Calculated properties

We ran PBEsol on ZrPtGe (space group P21/m) and found that its energy of formation is -0.60 eV per atom.
When MgCdSn₂P₂As₂ (space group No. 1) (+1.5% uniaxial strain parallel to [100]) is calculated with LAK, the calculated smallest direct gap is 1.249 eV.
We ran HSE06 on Pd5Sn7 (space group I4mm) and found that its calculated band gap is 0.00 eV.
We ran HSE06 on Cu₂ZnGeTeSe₃ (space group No. 1) and found that its mean electron mass is 0.11 electron masses.
When Ge₆S₂SeTe₃ (space group No. 12) is calculated with PBEsol (remark: doubtful: the gap is so narrow that the bands may be crossed or inverted), the calculated band gap is 0.05 eV.
We ran HSE06 on LaYAuZn intermetallic (space group No. 99) and found that its calculated band gap is 0.00 eV.
We ran HSE06 on Mg2BC2 (space group I4/mmm) and found that its density of states within about 0.2 eV of the Fermi level is 0.162 states/eV per atom.
We ran r²SCAN+SOC on Ta₂Ru₂RhCo₃ intermetallic (space group No. 12) and found that its volume is 13.2 Å³ per atom.
We ran optB88-vdW on HfTiGa₂ intermetallic (space group No. 123) and found that its energy of formation is -0.45 eV per atom.
When PtTeSe (space group Pmn21) is calculated with r2SCAN, the energy of formation is -0.23 eV per atom.
When Hf₂MnRh intermetallic (space group No. 123) is calculated with HSE06, the lowest optical phonon at the zone centre (negative if imaginary) is 87.61 cm⁻¹.
We ran GAM on yttrium iron germanide (YFe₂Ge₂) (space group No. 139) (remark: doubtful: it relaxed to a cell whose proportions differ from the given one's by over 8%) and found that its volume is 16.7 Å³ per atom.